Computed values

| compound | system | theory | remark | result |
|---|---|---|---|---|
| oxygen vacancy near the HfO₂/GaAs(110) interface | interface 1, upper (110) surface of GaAs adjoining HfO₂: site 0.0 Å within GaAs, bonded to 1 Ga + 1 Hf | r²SCAN | one site in one model; one charge is only metastable; the same calculation in HSE06 missed its lab check | thermodynamic charge-state transition energy (+2/+1) from the valence band top of GaAs -0.22 eV; thermodynamic charge-state transition energy (+2/0) from the valence band top of GaAs -0.27 eV; thermodynamic charge-state transition energy (+1/0) from the valence band top of GaAs -0.31 eV; thermodynamic charge-state transition energy (0/-1) from the valence band top of GaAs 0.95 eV; thermodynamic charge-state transition energy (0/-2) from the valence band top of GaAs 0.98 eV; thermodynamic charge-state transition energy (-1/-2) from the valence band top of GaAs 1.01 eV |
| Ga-site vacancy near the interface of Al₂O₃ on GaAs(001) terminated by Ga | interface 1 (Al₂O₃ on the upper cation-terminated (001) face of GaAs), 3.2 Å into GaAs, bonded to 4 As | HISS | one site in one model; a metastable level in HSE06; not converged with the cell's size; the same calculation in HSE06 missed its lab check | thermodynamic charge-state transition energy (-2/-3) from the valence band top of GaAs 0.96 eV |
| interstitial hydrogen close to the interface between pseudomorphic Al₀.₂₅Ga₀.₇₅As and GaAs(001) | z = 7.0 Å into GaAs from interface 2, at charge +1 1 As and 1 Ga neighbours, at charge -1 1 Ga neighbours | HISS | one site in one model; a metastable level in HSE06; its depth differs with its charge; the same calculation in HSE06 missed its lab check | thermodynamic charge-state transition energy (0/-1) from the valence band top of GaAs 0.62 eV |